At the time-dependent r2SCAN level, RuOsB2 [No. 187] shows a position of the main maximum of −Im(1/ε) in TD-DFT of 28.7 eV.
At the time-dependent r2SCAN level, RuIr2 [No. 62] shows a position of the main maximum of −Im(1/ε) in TD-DFT of 33.5 eV.
At the time-dependent r2SCAN level, Si3C [P-4m2] shows a position of the main maximum of −Im(1/ε) in TD-DFT of 19.0 eV.
At the time-dependent r2SCAN level, beta-MnS shows a position of the main maximum of −Im(1/ε) in TD-DFT of 18.7 eV.
According to time-dependent r2SCAN, PbO2 [No. 62] has a position of the main maximum of −Im(1/ε) in TD-DFT of 21.2 eV.
According to time-dependent r2SCAN, LiB [P63/mmc] has a position of the main maximum of −Im(1/ε) in TD-DFT of 14.3 eV.
At the time-dependent r2SCAN level, W6ReIr [Pm-3] shows a position of the main maximum of −Im(1/ε) in TD-DFT of 26.5 eV.
At the time-dependent r2SCAN level, LiAlSiS4 [No. 7] shows a position of the main maximum of −Im(1/ε) in TD-DFT of 19.0 eV.
According to time-dependent LDA, Re6OsIr [P-6m2] has a position of the main maximum of −Im(1/ε) in TD-DFT of 29.3 eV.
According to time-dependent r2SCAN, TlCr3V2S8 [No. 8] has a position of the main maximum of −Im(1/ε) in TD-DFT of 21.9 eV.
According to time-dependent r2SCAN, Mo5Si3C [P63/mcm] has a position of the main maximum of −Im(1/ε) in TD-DFT of 23.4 eV.
According to time-dependent r2SCAN, WRe6Ru [No. 187] has a position of the main maximum of −Im(1/ε) in TD-DFT of 28.2 eV.
According to time-dependent r2SCAN, Re9Ir [Amm2] has a position of the main maximum of −Im(1/ε) in TD-DFT of 28.9 eV.
At the time-dependent r2SCAN level, o-MoRuP shows a position of the main maximum of −Im(1/ε) in TD-DFT of 25.5 eV.
According to time-dependent r2SCAN, Re2RuIr [No. 187] has a position of the main maximum of −Im(1/ε) in TD-DFT of 30.1 eV.
At the time-dependent r2SCAN level, Be2SiC2 [P-4m2] shows a position of the main maximum of −Im(1/ε) in TD-DFT of 23.0 eV.
According to time-dependent r2SCAN, MoOsB4 [No. 187] has a position of the main maximum of −Im(1/ε) in TD-DFT of 26.4 eV.
According to time-dependent r2SCAN, LuWC2 [R-3m] has a position of the main maximum of −Im(1/ε) in TD-DFT of 23.0 eV.
According to time-dependent LDA, Th4CHS [No. 74] has a position of the main maximum of −Im(1/ε) in TD-DFT of 28.7 eV.
According to time-dependent r2SCAN, Tc2N [P63/mmc] has a position of the main maximum of −Im(1/ε) in TD-DFT of 30.0 eV.
At the time-dependent r2SCAN level, Tc4Os4CN [No. 187] shows a position of the main maximum of −Im(1/ε) in TD-DFT of 30.5 eV.
According to time-dependent r2SCAN, W2RuB12 [No. 71] has a position of the main maximum of −Im(1/ε) in TD-DFT of 26.1 eV.
According to time-dependent r2SCAN, 2H-SiC [P63mc] has a position of the main maximum of −Im(1/ε) in TD-DFT of 22.6 eV.
At the time-dependent r2SCAN level, Gd2Si2O7 [No. 14] shows a position of the main maximum of −Im(1/ε) in TD-DFT of 34.6 eV.